[ωB97M-V//r²SCAN+rVV10] bare GaP(110), etch step *GaCl2 + HCl(g) → *GaCl2-Cl + H (on 1 P), where Cl is shared with Ga (HCl splitting its H-Cl bond; once the site has reacted with 2 HCl), 1.25 nm² cell (remark: not checked against measurements): adsorption energy before reaction (negative if bound) = -0.62 eV, reaction energy (from the separated reactants to the product) = -0.99 eV
[HSE06-D3(BJ)//r²SCAN+rVV10] hydroxylated monoclinic ZrO2(001), with 7.5 bridging OH per nm², reaction O-H* + Ti(NMe2)4 → O-Ti(NMe2)3* + HNMe2 (first ligand exchange), 1.07 nm² cell (remark: not checked against measurements; crowded by its periodic images): adsorption energy before reaction (negative if bound) = -1.62 eV
[HSE06-D3(BJ)//r²SCAN+rVV10] non-crystalline Si3N4 with surface concentrations [NH2] = 4.3 nm⁻² and [NH] = 4.3 nm⁻², etch step (*N)3SiF + HCl(g) → (*N)2SiClF + *NH (HCl breaking the Si-N back bond), fourfold-coordinated Si, initially 1.60 Å from F and 1.73/1.76/1.78 Å from its N neighbors, 1.73 Å bond dissociates, 1.16 nm² simulation cell (remark: not checked against measurements; a proton is already shared or passed in the adsorbed state; one patch of a glass that a learned potential made; one site of one small amorphous model; the surface is metastable, as it has a lower form): adsorption energy before reaction (negative if bound) = -1.14 eV
[HSE06-D3(BJ)//r²SCAN+rVV10] Si(100)-(2×1):Cl with one Cl on each dimer atom, etch step (*O)(*Si)(*SiCl)SiCl + Cl(g) → (*O)(*SiCl)SiCl2 + *Si• (Cl• breaking the Si-Si back bond; O inserted in one of its back bonds), simulation cell with a 1.18 nm² cross-section parallel to the surface (remark: not checked against measurements; without the halogen atom's spin-orbit coupling): adsorption energy before reaction (negative if bound) = -0.18 eV, reaction energy (from the separated reactants to the product) = -2.01 eV
[ωB97M-V//r²SCAN+rVV10] fluorinated α-Al2O3(0001) with 15.3 F/nm², ligand transfer F* + In(CH3)3 → CH3* + InF(CH3)2, which hands CH3 to a top Al atom (originally bonded to 3 O and 3 F), simulation cell with a 1.37 nm² cross-section parallel to the surface (remark: not checked against measurements): adsorption energy before reaction (negative if bound) = -0.46 eV, reaction energy (from the separated reactants to the separated products) = 1.65 eV, reaction energy (from the separated reactants to the adsorbed products, before desorption) = 0.25 eV, desorption energy of the gaseous product = 1.40 eV
[ωB97M-V//r²SCAN+rVV10] monoclinic HfO2(-111) with hydroxyl coverages of 2.3 OH/nm² (terminal) and 2.3 OH/nm² (bridging), reaction O-ZnEt* + H2O → O-Zn(OH)* + C2H6 (co-reactant's ligand exchange; following O-H* + ZnEt2 → O-ZnEt* + C2H6; the grafted Zn is bonded to one O and one OH of the surface), cell cross-section 1.31 nm² parallel to the surface (remark: not checked against measurements): adsorption energy before reaction (negative if bound) = -1.33 eV, reaction energy (from the separated reactants to the separated products) = -1.13 eV, reaction energy (from the separated reactants to the adsorbed products, before desorption) = -1.55 eV, desorption energy of the gaseous product = 0.42 eV
[RPBE//r²SCAN+rVV10] H-terminated Ge(100)-(2×1) (one H per dimer atom), etch step (*Ge)2GeI2 + HI(g) → (*Ge)GeI3 + *GeH (HI breaking the Ge-Ge back bond; once the site has reacted with 1 HI), computational cell spanning 1.28 nm² in the surface plane (remark: not checked against measurements): adsorption energy before reaction (negative if bound) = 0.19 eV, reaction energy (from the separated reactants to the product) = -0.09 eV
[rev-vdW-DF2//r²SCAN+rVV10] HfF4 (amorphous), ligand transfer F* + AlH(CH3)2 → H* + AlF(CH3)2, which hands H to a top Hf atom (originally bonded to 6 F), simulation cell with a 1.39 nm² cross-section parallel to the surface (remark: not checked against measurements; one site of one small amorphous model): adsorption energy before reaction (negative if bound) = -1.67 eV, reaction energy (from the separated reactants to the separated products) = 0.39 eV, reaction energy (from the separated reactants to the adsorbed products, before desorption) = -1.19 eV, desorption energy of the gaseous product = 1.59 eV
[HSE06-D3(BJ)//r²SCAN+rVV10] clean Si(001)-(2×1), reaction Ge2H6(g) → Ge2H5* + H* (dissociative adsorption) at neighbouring atoms of two dimers in one row (bare Ge and bare Ge), cell cross-section 2.36 nm² parallel to the surface (remark: not checked against measurements): adsorption energy before reaction (negative if bound) = -0.89 eV
[RPBE//r²SCAN+rVV10] α-cristobalite SiO2(101) with 4.9 single silanols per nm², reaction O-H* + ZrBr4 → O-ZrBr3* + HBr (first ligand exchange), 1.63 nm² cell (remark: not checked against measurements): adsorption energy before reaction (negative if bound) = 0.35 eV, reaction energy (from the separated reactants to the separated products) = 0.28 eV, reaction energy (from the separated reactants to the separated products, at the best site found) = 0.25 eV, reaction energy (from the separated reactants to the adsorbed products, before desorption) = 0.39 eV, desorption energy of the gaseous product = -0.11 eV
[ωB97M-V//r²SCAN+rVV10] anatase TiO2(001) surface hydroxylated with 4.7 singly coordinated (terminal) OH per nm², reaction O-Ti(C5Me5)(OMe)2* + H2O → O-Ti(C5Me5)(OH)(OMe)* + MeOH (co-reactant's ligand exchange; following O-H* + Ti(C5Me5)(OMe)3 → O-Ti(C5Me5)(OMe)2* + MeOH; the grafted Ti is bonded to one O of the surface), cell cross-section 1.28 nm² parallel to the surface (remark: not checked against measurements): adsorption energy before reaction (negative if bound) = -0.86 eV, reaction energy (from the separated reactants to the separated products) = -0.05 eV, reaction energy (from the separated reactants to the adsorbed products, before desorption) = -0.25 eV, desorption energy of the gaseous product = 0.21 eV
[r²SCAN+rVV10] clean (100) facet of MgO, etch step SF4(g) → F (on 1 Mg) + SF3 (on 2 Mg and 1 O), with the surface's Mg-O parted (SF4 breaking its S-F bond), computational cell spanning 1.41 nm² in the surface plane (remark: not checked against measurements; the adsorbed state is a chemically bound adduct; the path starts from an adduct): adsorption energy before reaction (negative if bound) = -1.48 eV
[HSE06-D3(BJ)//r²SCAN+rVV10] clean GaAs(001)-c(4×4)β surface, reaction SbH3(g) → SbH2* + H* (dissociative adsorption) at the two atoms of one dimer (bare As and bare As), middle dimer in its block, cell area 1.28 nm² (remark: not checked against measurements): adsorption energy before reaction (negative if bound) = -0.53 eV
[r²SCAN+rVV10] InN(11-20) surface without adsorbates, reaction GeH4(g) → GeH3* + H* (dissociative adsorption; GeH3 goes to the N atom and H to the In atom) at two bonded surface atoms (bare In and bare N), cell cross-section 1.40 nm² parallel to the surface (remark: not checked against measurements): adsorption energy before reaction (negative if bound) = -0.52 eV, reaction energy (from the separated reactants to the product) = -1.58 eV
[r²SCAN+rVV10] clean (10-10) facet of AlN, etch step CH2F2(g) → CH2 (on 1 N) + 2 F (each on 1 Al), with the surface's Al-N formed, and Al-N parted (CH2F2 breaking its C-F bond), computational cell spanning 0.93 nm² in the surface plane (remark: not checked against measurements; crowded by its periodic images): adsorption energy before reaction (negative if bound) = -1.02 eV, reaction energy (from the separated reactants to the product) = -5.70 eV
[rev-vdW-DF2//r²SCAN+rVV10] 4H-SiC(0001), with one H on each top Si atom, etch step (*C)3Si• + CH3Cl(g) → (*C)3SiCl + CH3(g) (the dangling bond taking Cl from CH3Cl), 0.98 nm² cell (remark: not checked against measurements; on the hexagonally stacked one of this polytype's two terraces): adsorption energy before reaction (negative if bound) = -0.21 eV, reaction energy (from the separated reactants to the separated products) = -0.94 eV, reaction energy (from the separated reactants to the adsorbed products, before desorption) = -1.04 eV, desorption energy of the gaseous product = 0.10 eV
[r²SCAN+rVV10] hydroxylated (111) surface of bixbyite-type In2O3, bearing 3.4 bridging OH groups per square nanometre, reaction O-ZnCl* + H2O → O-Zn(OH)* + HCl (co-reactant's ligand exchange; following O-H* + ZnCl2 → O-ZnCl* + HCl; the grafted Zn is bonded to one O and one OH of the surface), cell cross-section 1.78 nm² parallel to the surface (remark: not checked against measurements): adsorption energy before reaction (negative if bound) = -1.35 eV, reaction energy (from the separated reactants to the separated products) = 1.22 eV, reaction energy (from the separated reactants to the separated products, at the best site found) = 1.06 eV
[ωB97M-V//r²SCAN+rVV10] LaF3(0001), ligand transfer F* + TiCl4 → Cl* + TiFCl3, which hands Cl to a top La atom (originally bonded to 9 F; already with 1 Cl in place of as many F), 1.33 nm² cell (remark: not checked against measurements; other bonds change too): adsorption energy before reaction (negative if bound) = -1.30 eV, reaction energy (from the separated reactants to the separated products) = -0.41 eV, reaction energy (from the separated reactants to the adsorbed products, before desorption) = -1.70 eV, desorption energy of the gaseous product = 1.29 eV
[rev-vdW-DF2//r²SCAN+rVV10] bare Pd(111), reaction TiCl4 → TiCl3* + Cl* (dissociative adsorption), 1.05 nm² cell (remark: not checked against measurements; its electronic state is in doubt): adsorption energy before reaction (negative if bound) = -1.63 eV, reaction energy (from the separated reactants to the product) = -1.75 eV, reaction energy (from the separated reactants to the product, at the best site found) = -1.89 eV
[HSE06-D3(BJ)//r²SCAN+rVV10] LiF(100), ligand transfer F* + B(NMe2)3 → NMe2* + BF(NMe2)2, which hands NMe2 to a top Li atom (originally bonded to 5 F), 1.18 nm² cell (remark: not checked against measurements): adsorption energy before reaction (negative if bound) = -0.84 eV, reaction energy (from the separated reactants to the separated products, in the surface's lowest form found) = 2.12 eV
[HSE06-D3(BJ)//r²SCAN+rVV10] rutile SnO2(110), hydroxylated with 4.7 terminal OH/nm² and 4.7 bridging OH/nm², reaction O-SnBr3* + H2O → O-SnBr2(OH)* + HBr (co-reactant's ligand exchange; following O-H* + SnBr4 → O-SnBr3* + HBr; the grafted Sn is bonded to one O and one OH of the surface), cell cross-section 1.29 nm² parallel to the surface (remark: not checked against measurements; sensitive to the slab's thickness): adsorption energy before reaction (negative if bound) = -0.67 eV, reaction energy (from the separated reactants to the separated products) = 0.61 eV, reaction energy (from the separated reactants to the adsorbed products, before desorption) = 0.27 eV, desorption energy of the gaseous product = 0.34 eV
[HSE06-D3(BJ)//r²SCAN+rVV10] 3/4-ML Cl-covered GaN(0001) (ML = one Cl per top Ga), etch step *GaCl + HF(g) → *GaCl-F + H (on 1 N) (HF splitting its H-F bond), initial Ga site coordination: 3 N at 1.94/1.95/1.97 Å + 1 Cl at 2.17 Å, A_cell = 1.05 nm² (remark: not checked against measurements; the polar slab has an unscreened field): adsorption energy before reaction (negative if bound) = -0.39 eV, reaction energy (from the separated reactants to the product) = 0.54 eV
[rev-vdW-DF2//r²SCAN+rVV10] clean (110) surface of copper, etch step CH3F(g) → CH3 (on 2 Cu) + F (on 2 Cu) (CH3F breaking its C-F bond), simulation cell with a 1.08 nm² cross-section parallel to the surface (remark: not checked against measurements): adsorption energy before reaction (negative if bound) = -0.20 eV, reaction energy (from the separated reactants to the product) = -0.87 eV, energy of the same dissociation (from the separated reactants to its lowest product found, which may be bonded otherwise than in the equation) = -1.10 eV
[ωB97M-V//r²SCAN+rVV10] otherwise clean GaSb(110), reaction H2(g) + CH3* → H* + CH4(g) (exchange with a surface group; the molecule's H atom bonds to the surface group's C atom, and the rest of the molecule stays on the surface) at a surface Ga atom, a neighbouring Sb bears H, 1.58 nm² cell (remark: not checked against measurements): adsorption energy before reaction (negative if bound) = -0.12 eV, reaction energy (from the separated reactants to the separated products) = -0.03 eV, reaction energy (from the separated reactants to the separated products, at the best site found) = -0.34 eV, reaction energy (from the separated reactants to the adsorbed products, before desorption) = -0.27 eV, desorption energy of the gaseous product = 0.24 eV